{"compound": "RaAg2GeS4", "space_group": "I-42m", "method": "DD-RSH-CAM with spin-orbit coupling", "theoretical excess of the least direct gap over the band gap by DD-RSH-CAM [eV]": 0.69}
{"compound": "RbAg4Sb2", "space_group": "R-3m", "method": "DFT-r2SCAN", "shear modulus [GPa]": 14, "Young's modulus [GPa]": 38}
{"compound": "BeScSi", "space_group": "P6_3/mmc, No. 194", "method": "DFT-PBE", "magnetic moment [μB/atom]": 0.00}
{"compound": "Be2ZnMg2Se5", "space_group": "P1, No. 1", "method": "r2SCANh", "magnetic moment [μB/atom]": 0.00}
{"compound": "Eu4BiSbO", "space_group": "I4mm", "method": "r2SCAN+rVV10", "largest atomic moment [μB]": 6.89, "magnetisation [T]": 1.63, "size of the spin polarisation at Fermi level [%]": 100, "lead of parallel spins over the best other order [meV per magnetic atom]": 5}
{"compound": "ScCrO3 (scandium chromite)", "space_group": "Pnma, No. 62", "method": "DFT-r2SCAN", "density [g/cm³]": 4.85, "energy above competing phases [meV/atom]": 22, "cohesive energy [eV/atom]": 6.34}
{"compound": "AuTlTe3", "space_group": "C2/c, No. 15", "method": "DD-r2SCANH with spin-orbit coupling", "excess of the least direct gap over the band gap by DD-r2SCANH [eV]": 0.33}
{"compound": "Sn2Rh3Np", "space_group": "P6/mmm, No. 191", "method": "DFT-PBE", "largest atomic moment [μB]": 3.90, "magnetisation [T]": 0.39, "size of the spin polarisation at Fermi level [%]": 68, "lead of parallel spins over the best other order [meV per magnetic atom]": 5}
{"compound": "Pb2K", "space_group": "I4/mcm, No. 140", "method": "DFT-PBE", "density [g/cm³]": 5.94, "energy above competing phases [meV/atom]": 179, "cohesive energy [eV/atom]": 2.26, "states at Fermi level [per eV per atom]": 0.64}
{"compound": "Ti5PdSb2", "space_group": "P-4m2", "method": "DFT-r2SCAN", "shear modulus [GPa]": 62, "Young's modulus [GPa]": 162}
{"compound": "Fe2AgKTe4", "space_group": "P2, No. 3", "method": "DFT-r2SCAN", "formation energy [eV/atom]": -0.36}
{"compound": "BeP2O6 (beryllium polyphosphate)", "space_group": "P4_32_12, No. 96", "method": "DD-r2SCANH", "excess of the least direct gap over the band gap by DD-r2SCANH [eV]": 0.00}
{"compound": "EuSiF6", "space_group": "P42/mcm", "method": "DFT-r2SCAN", "remark": "the magnetic order is undecided", "magnetic moment [μB/atom]": 0.88}
{"compound": "CoCu3O6", "space_group": "R3, No. 146", "method": "r2SCAN+U", "volume [Å³/atom]": 9.2}
{"compound": "AgNaCs2Cl6", "space_group": "Fm-3m, No. 225", "method": "r2SCAN+rVV10", "volume [Å³/atom]": 28.0}
{"compound": "Rh4Zr3Ge4", "space_group": "Immm, No. 71", "method": "DFT-r2SCAN", "formation energy [eV/atom]": -0.90}